PBEsol run on AlN(10-10), with one OH on each top Al and one H on each top N, band of the O-H stretch of hydrogen-bonded OH bonded to Al (one mode per cell) at the reacting site after the step O-H* + SiMe3(NMe2) → O-SiMe3* + HNMe2, 0.9 nm² cell (remark: not checked against measurements; the product may have lower forms) finished: infrared intensity (per cell, field normal to the surface) = 3.2 km/mol
PBEsol ΔSCF on HSE06 geometries run on HfO2/Si(001) interface, O atom (bonded to 2 Hf at 1.97 Å with an angle of 148°; 1.0 Å from the defect's centre; 2.6 Å into the amorphous HfO2 from the interface) at an O vacancy (charge +2; 2.7 Å into the amorphous HfO2 from the interface) in a stack (remark: atoms' shifts narrowly missed their lab check; one small model of the interface; includes a wider rearrangement of the stack; atoms move off their sites) finished: core-level O 1s binding-energy shift (relative to the same atom without the defect) = 0.37 eV, initial-state part of the O 1s shift (relative to the same atom without the defect) = 0.40 eV, final-state (screening) part of the O 1s shift (relative to the same atom without the defect) = -0.03 eV
HSEsol run on β-Ga2O3 in No. 12, nearest-neighbor Ge_Ga–Ca_Ga pair, in its lowest form at each charge (remark: not checked against measurements) finished: relaxation volume (charge +1, Fermi level at the valence band top) = 9.4 Å³, relaxation volume (charge +1, Fermi level at the conduction band bottom) = 16.5 Å³
PBEsol run on otherwise H-covered Ge(110), band of the bend of GeH bonded to three Ge (4 modes per cell) beside the reacting site before the step BH3(g) → BH2* + H* (at two bonded surface atoms (bare Ge and bare Ge)), 1.4 nm² cell finished: harmonic wavenumber (intensity-weighted mean) = 545 cm-1
HSE06 run on hexagonal La2O3, nearest-neighbor H_i–Zr_La pair, charge +1, spin 1/2, about C1 symmetry, nucleus: H with 1 O at 1.02 Å, 1 Zr at 2.42 Å and 3 La at 2.69 to 2.91 Å, part of the defect and with the most spin (remark: this charge is never the stable one) finished: isotropic ¹H hyperfine coupling a = 7.50 MHz, axial ¹H hyperfine coupling b (A∥ = a + 2b) = 28.2 MHz, net spin on the atom (in its Voronoi cell) = 0.342 electrons, net s spin on the atom (in its PAW sphere) = 0.004 electrons, net p spin on the atom (in its PAW sphere) = 0.020 electrons
r2SCAN ΔSCF on r2SCAN+rVV10 geometries run on low-cristobalite SiO2 (101) facet terminated by single silanols at 4.9/nm², C atom (in CHMnO2; bonded to H and 2 O) of the adsorbed product of the step O-Mn(EtCp)* + HCOOH → O-Mn(O2CH)* + EtCpH (earlier: Mn(EtCp)2 binds at O-H and loses EtCp as EtCpH), coverage 0.61 per nm² (remark: not checked against measurements; the product may have lower forms) finished: initial-state part of the C 1s shift (relative to C bonded to H and 2 O in gaseous HCOOH) = 0.02 eV
r²SCAN run on amorphous oxide with a metal composition of In:Ga:Zn = 3:2:1, O atom (bonded to 4 In; 2.96 Å from the defect) at interstitial H (charge -1; as H on metal; nearest metals Ga at 1.6 Å, In at 2.3 Å, Zn at 2.7 Å, In at 2.8 Å and In at 3.3 Å) (remark: such values missed their lab check; a learned potential made the glass; usually not the lowest form at this charge) finished: quadrupole coupling C_Q of ¹⁷O = -1.44 MHz, field-gradient asymmetry η = 0.39
HSE06 ΔSCF on r2SCAN+rVV10 geometries run on hydroxyl-terminated wurtzite ZnO(0001) with bridging OH at a surface density of 5.6 nm⁻², surface Zn atom (bonded to H and 3 O; 1.0 Å below the adsorbate-free surface's top heavy atom) beside reacted SiH4 (split into SiH3 (on O) and H (on Zn)), coverage 0.92 per nm² (remark: its lab check passed, but had no case like this; the slab has an unscreened polarization field; the slab's own field lowers the top's lines by roughly 0.2 eV against the substrate's; its calibration, in a metal, may not carry over; other products may be lower) finished: core-level Zn 2p3/2 binding energy (from the vacuum level of the adsorbate-free surface, calibrated to one measured line) = 1023.93 eV
HISS run on 4H-SiC, defect pair of a vanadium-for-Si substitution and an As-for-Si substitution, on the hexagonal site of Si and the quasi-cubic site of Si, net spin 0 μB at charge +2 and 1 μB at charge +1 (remark: the pair isn't bound at some charges; such barriers missed their lab check, and real ones can be far lower) finished: classical capture barrier from the configuration-coordinate curves (hole capture at charge +1) = 0.01 eV, Marcus capture barrier (hole capture at charge +1) = 0.01 eV
ωB97M-V/SMD//B3LYP-D4 with no outer waters run on aqueous [TeOF(OH)2]⁻ ion, seesaw, singlet finished: Wiberg bond order from Te to F = 0.33, Wiberg bond order from Te to oxo = 1.09, lowest Wiberg bond order from Te to hydroxide = 0.55, highest Wiberg bond order from Te to hydroxide = 0.66
r2SCAN+rVV10 on rescaled rev-vdW-DF2 geometries run on Ru(10-11) with subsurface interstitial H, the most weakly bound atom of an adsorbed layer of 15.1 H atoms/nm² (10 per cell), with the others left on the surface, most stable site 2.15 to 4.3 Å deep (remark: the same calculation in rev-vdW-DF2 missed its lab check on pure metals) finished: energy relative to H on the surface = 0.80 eV
HSE06 run on zincblende InP in No. 216, Fe_In defect, charge -1, spin 2, about D2d symmetry, nucleus: Fe with 4 P at 2.43 Å, part of the defect and with the most spin (remark: transition-metal guests' couplings missed their lab check; the orbital term is left out, and may be large) finished: principal ⁵⁷Fe hyperfine value (smallest in size) = 0.48 MHz, principal ⁵⁷Fe hyperfine value (middle in size) = -15.8 MHz, principal ⁵⁷Fe hyperfine value (largest in size) = -15.8 MHz, core-polarization part of the isotropic ⁵⁷Fe hyperfine coupling = -29.4 MHz
BEEF-vdW on rev-vdW-DF2 geometries run on bare tetragonal SrTiO3(001), SrO-ended, ordered monolayer of the carboxylic acid C5H10O2 (R-COOH → RCOO* + H*, R = butyl, H* on a surface anion) (remark: not checked against measurements; a small difference, which magnifies errors) finished: reaction energy per added molecule (on going from 3.30 to 4.95 per nm², negative if favourable) = -1.5 eV
RPBE//rev-vdW-DF2 run on reaction SiCl* → Cl* + Si* on Ni-terminated δ-Ni2Si(100) (axes b < a < c) precovered with 15.3 Si per nm², 1.05 nm² cell (remark: the barrier may be too high, as the path starts above the reactants' lowest state) finished: reverse activation barrier from the separately adsorbed products = 1.02 eV
rev-vdW-DF2//r2SCAN+rVV10 run on Al0.5Ga0.5N(0001) otherwise covered with H, reaction NH2* + H* → NH3(g) (recombinative desorption) at two neighbouring top atoms (Ga-NH2 and Ga-H), H on three top atoms in four, 1.02 nm² cell (remark: r2SCAN+rVV10 missed its lab check on barriers; one random arrangement of the alloy; the surface rearranged as it relaxed) finished: activation barrier (from the start of the path) = 1.70 eV, reverse barrier (from the adsorbed products) = 0.51 eV, overall barrier (largest rise from any state to a later one, desorption included) = 3.04 eV
HSE06 on r2SCAN geometries run on a-In-Ga-O (cation ratio In:Ga = 1:2), O atom (bonded to 1 In and 2 Ga; 2.91 Å from the defect) (the higher in coupling of 2 such) at an O vacancy (charge 0; the missing O was bonded to 1 In and 2 Ga; nearest metals Ga at 1.5 Å, In at 1.5 Å, Ga at 2.5 Å, Ga at 3.3 Å and In at 3.4 Å) (remark: such values missed their lab check; a learned potential made the glass) finished: quadrupole coupling C_Q of ¹⁷O = 5.71 MHz